Simulation summary

TiC [Fm-3m], (210) surface, 15.5 Å slab, with a stepped cut in a cell of 4.33 × 9.68 Å, on one of the slab's two faces, for the C atom 0.92 Å below the outermost atom / DFT-r2SCAN (remark: may depend on the slab's thickness) / Bader charge -1.75 e / shortest carbon-titanium distance 1.964 Å
carbon [Fd-3m, cubic], Ge–vacancy defect pair (GeC–VC), charge 0, spin 1, about D3d symmetry, nucleus: C with 3 C at 1.51 to 1.53 Å and 1 Ge at 2.02 Å, with the most spin, mean of 6 alike / DFT-HSE06 / smallest-magnitude principal value of the ¹³C hyperfine tensor 32.0 MHz / intermediate-magnitude principal value of the ¹³C hyperfine tensor 32.1 MHz / principal ¹³C hyperfine coupling constant of largest magnitude 74.1 MHz / core-polarization contribution to the ¹³C isotropic hyperfine coupling constant -15.9 MHz
V_O + H near the interface of a-Al2O3 on a-SiO2, 5.2 Å from interface 1 on the amorphous Al2O3 side / DFT-HSE06 (remark: one site in one model; its depth differs with its charge) / net magnetic moment (spin only) in charge state +1 0.00 μB / shortest bond length of the H atom, to Al, charge state +1 1.634 Å / net atomic charge on the H atom from IAO population analysis, charge state +1 -0.24 e
(NH2 + H)/AlN(10-10) (one Al-NH2 bond per top Al, one N-H bond per top N), surface N atom (bonded to 2 H and Al, and to B of the adsorbate; donating 2 H bonds to N; 0.1 Å above the adsorbate-free surface's top heavy atom) beside intact adsorbed BCl3, surface concentration Γ = 1.08 nm⁻² / PBEsol ΔSCF on r²SCAN+rVV10 geometries (remark: its lab check passed, but had no case like this) / N 1s binding energy (referenced to the vacuum level of the adsorbate-free surface, calibrated to one measured line) 403.63 eV / N 1s relative binding energy (substrate line set to zero) 2.69 eV
OH-terminated α-cristobalite SiO2(101) with 4.9 single Si-OH groups per nm², band of the rock of CH3 bonded to Al (5 modes per cell) at the reacting site after the step O-SiMe3* + Al2Me6 → O-Al2Me5* + SiMe4 (earlier: SiMe3(NMe2) binds at O-H and loses NMe2 as HNMe2), simulation cell of 1.6 nm² / DFT-PBEsol (remark: such values missed their lab check in r2SCAN+rVV10; the product may have lower forms; less sure, as it couples to atoms that were held) / harmonic vibrational frequency (intensity-weighted average) 606 cm-1
amorphous Al2O3 with 7.2 F per nm², surface Al atom (bonded to F and 4 O, and to I of the adsorbate; 1.9 Å below the adsorbate-free surface's top heavy atom) beside intact adsorbed SiH2I2, coverage 0.90 per nm² / r²SCAN ΔSCF on r²SCAN+rVV10 geometries (remark: its lab check passed, but had no case like this; one small patch, and a learned potential made the glass; the surface is metastable, as it has a lower form) / Al 2p3/2 relative binding energy (substrate line set to zero) 0.60 eV / initial-state component of the Al 2p3/2 binding energy shift with respect to the substrate line 0.70 eV / final-state (screening) contribution to the Al 2p3/2 binding energy shift from the substrate line -0.10 eV
polar orthorhombic (Pca21) HfO2 with Gd on 12.5% of the cation sites and F on 6.25% of the anion sites, mechanically free, single Hf28Gd4O60F4 SQS, monodomain, long axis as 1, polarization as 3, sign of P taken from the fluorite reference / r²SCAN+rVV10 (remark: not checked against measurements) / stiffness matrix element C11 384 GPa / stiffness matrix element C22 384 GPa / stiffness matrix element C33 378 GPa / stiffness matrix element C23 134 GPa / stiffness matrix element C13 124 GPa / stiffness matrix element C12 153 GPa
zinc-blende GaAs [F-43m], W on Ga's site, net spin 2 μB at charge +1 and 1 μB at charge 0 / DFT-HSE06 (remark: the spin is unsure; such values missed their lab check) / ΔE_rel at q = +1, initial geometry q = 0 0.07 eV / Huang-Rhys parameter for charge state +1, from the relaxed geometry of charge state 0 3.2 / accepting-mode phonon energy ħΩ for charge state +1, along the +1/0 configuration coordinate 20 meV / ΔE_rel at q = 0, initial geometry q = +1 0.07 eV / Huang-Rhys parameter for charge state 0, from the relaxed geometry of charge state +1 3.2 / accepting-mode phonon energy ħΩ for charge state 0, along the +1/0 configuration coordinate 20 meV
H in a subsurface interstitial site of stepped Rh(211), H in its lowest-energy position at 2.15–4.3 Å depth, 1.4 atoms nm⁻² / rev-vdW-DF2 / reaction energy ΔE for 1/2 H2(g) → absorbed H (ΔE < 0 exothermic) 0.34 eV
nickel disilicide [Fm-3m, cubic], vacancy-mediated migration of Hf, substituting for Ni, as a complex with a vacant Ni site / optB86b-vdW on r²SCAN geometries (remark: the same calculation in r2SCAN missed its lab check) / extrinsic diffusion activation energy (fixed vacancy concentration) 1.49 eV
diamond cubic Si [Fd-3m], Au on Si's site next to interstitial vanadium (V, which isn't a vacancy), charge -1, spin 3/2, about C3v symmetry, nucleus: Si with 4 Si at 2.36 to 2.43 Å and 1 V at 2.72 Å, 2.72 Å from the atom with the most spin, mean of 3 alike / DD-PBE0 on HSE06 geometries (remark: sensitive to the k-mesh; the isotropic part lacks core polarization) / Si-29 contact hyperfine constant 4.65 MHz / A_dip(²⁹Si) (A∥ = A_iso + 2A_dip) -2.71 MHz
hydroxylated monoclinic HfO2(-111), with 2.3 terminal OH and 2.3 bridging OH per nm², reaction Ni(CO)4 → Ni(CO)3* + CO (neutral ligand's displacement), 1.31 nm² cell / r²SCAN+rVV10 / Bader partial charge of the reacting oxygen atom at the transition state -1.33 e / Bader partial charge of the reacting nickel atom at the transition state 0.69 e / Bader partial charge of the reacting carbon atom at the transition state 0.91 e
Ta4N3 [I4/mmm, tetragonal], Mg substituting for Ta (MgTa), rocksalt superstructure with ordered vacancies, minimum over the inequivalent sites / optB86b-vdW on r²SCAN geometries (remark: not checked against measurements) / solution energy of Mg relative to bulk Mg and bulk Ta -0.05 eV
otherwise clean GaN(10-10) surface, reaction Al(CH3)2* + H* → AlCH3* + CH4(g) (elimination from an adsorbed fragment; the group's CH3 leaves with the other site's H) at two bonded surface atoms (Ga-H and N-Al(CH3)2), surface supercell of 1.32 nm² / r²SCAN+rVV10 (remark: not checked against measurements; the surface rearranged as it relaxed) / desorption energy E_des (gaseous product) 0.29 eV
Y-doped layered hexagonal ZnO with charge-compensating cation vacancies (Y on 8.33%, vacancies on 4.17% of cation sites), layers held flat, fully relaxed, single Zn42Y4O48 SQS / DFT-PBEsol (remark: not checked against measurements) / ΔE relative to wurtzite 115.5 meV per formula unit
adsorbed Al(CH3)3 on Mo(110) with preadsorbed N(CH3)2 at 4.5 per nm², A = 1.12 nm² / rev-vdW-DF2 (remark: this method missed its lab check on clean surfaces; an adsorbed state may be short-lived; it binds differently on the clean surface) / coverage-induced change in adsorption energy from the clean surface (positive if weaker) 1.41 eV
H2O(a) → OH(a) + H(a) on Ir(111) precovered with 1.9 hexafluoroacetylacetonato ligands/nm², 1.61 nm² cell, hfac: hexafluoroacetylacetonate / harmonic transition-state theory on optB88-vdW//rev-vdW-DF2 (remark: the same calculation in rev-vdW-DF2 missed its lab check on clean surfaces' barriers; the layer rearranges into a higher form than its reference, and a lower one may exist; any barrier to entering the layer is left out) / log₁₀ of the reaction probability per gas-surface collision at 300 °C, without blocking by the layer -4.7
α-In2Se3-type monolayer AlInS3 (S-Al-S-In-S, bottom to top), polar form = the one with the fourfold metal at the bottom, this one polar too but AbBaC-stacked, on a lattice relaxed for itself / DFT-r2SCAN (remark: not checked against measurements) / energy relative to the polar phase -5.21 meV per 5-atom cell
the first intermediate in the aqueous cleavage of the Ge-Si bond of Ge(SiH3)2(OH)-SiH3 (a cluster model of SiGe) by NH2O⁻, 3 further explicit waters, etchant at 1 mol/L, associative path; at this point: adduct / B3LYP-D4/C-PCM / interatomic distance r(Ge-Si) for the bond to the departing group 2.390 Å
ordered Mg0.5Zn0.5O [Pmc2_1, orthorhombic], Cl interstitial (Cl_i), alloy with an ordered atomic arrangement / DFT-r2SCAN (remark: the guest may have taken a host atom's site) / minimum Cl–Zn interatomic distance in charge state +1 2.36 Å / minimum Cl–Zn interatomic distance in charge state 0 2.35 Å / minimum Cl–Zn interatomic distance in charge state -1 2.32 Å
bare W(100), recoil ejection of W from the surface, kick 25° from the outward normal at a random open azimuth to the W atom, which has 9 W-W bonds to the surface and is outermost, 0.80 nm² cell at 0 K / DFT-r2SCAN (remark: this method missed its lab check on differences between elements' cohesive energies; r2SCAN probably overstates the slab's magnetism; the free atom's calculated spin isn't the real one's) / unrelaxed removal energy of neutral W (all atoms fixed) 7.83 eV
amorphous oxide of In and Zn in the atomic ratio 5:1, O atom (bonded to 2 In and 2 Zn; 2.65 Å from the defect) at two interstitial H from a split H2 (charge 0; as one H on metal and a hydroxyl; the metals nearest to either H are In at 1.8 Å, Zn at 2.3 Å, Zn at 2.4 Å, In at 2.8 Å and In at 2.8 Å) / DFT-r2SCAN (remark: such values missed their lab check; a learned potential made the glass) / ¹⁷O NMR quadrupolar coupling parameter C_Q -1.77 MHz / quadrupolar asymmetry 0.47
diffusion of Al along the Rh(111)–α-quartz SiO2(0001) coincidence boundary, SiO2 being O-terminated, 13:4 surface unit cells, twist angle 13.9°, in-plane strain in SiO2 of -1.5% and -1.5% / RPBE (remark: the same calculation in r2SCAN missed its lab check; an idealized interface) / energy of substitutional Al above the most favourable Al configuration there 0.00 eV
N on Si's site with added H near the interface of SiO2 on Si0.75Ge0.25(001) strained to Si, 2.4 Å into the Si0.75Ge0.25 from interface 1 / DFT-HSE06 (remark: one site in one model; includes a wider rearrangement of the stack; this method missed its lab check) / E(0/-1) − EV, with EV of Si0.75Ge0.25 0.68 eV